Crystal; Symmetry; System; Theory; Enthalpy of formation [eV atom⁻¹]; expt.
Bi₂CuRbTe₄; Cmcm, orthorhombic; -; r2SCAN+rVV10; -0.42; -
BeFeN2; I-42d; -; r²SCAN; -0.35; -
CCr₂PrSi₂; P4/mmm, tetragonal; -; GGA-PBE; -0.41; -
PtI2; P-1; -; r2SCAN+rVV10; -0.12; PtI2 (phase not stated): formation enthalpy = -17 kJ/mol, or -0.0587 eV/atom (298.15 K)
Ba₂Bi₂O₇; Imma, orthorhombic; -; r²SCAN; -1.83; -
Ba₂CoO₆Sb; P4/mmm, tetragonal; -; r²SCAN; -2.19; -
Li2CuF5; C2/c; -; r²SCAN; -2.41; -
ErAl3C3; P63/mmc; -; r²SCAN; -0.47; -
Ni₂SSe₃; R3̄, rhombohedral; no spin; r2SCAN+rVV10; -0.27; -
Be₂H₆Mg; Ibam, orthorhombic; -; r²SCAN; -0.13; -
Li₂NdSi₂; P4/mmm, tetragonal; -; GGA-PBE; -0.42; -
SrRh2Pt3Si3; Cmcm; -; r²SCAN; -0.86; -
BGaS₄Zn; I4̄, tetragonal; -; HSEsol; -0.70; -
Ba2TiReO6; P63mc; -; r²SCAN; -2.83; -
Ba2MnO3; P-1; -; r2SCAN+U; -2.58; -
AcCuO₂; R3̄m, rhombohedral; -; r2SCAN+rVV10; -2.46; -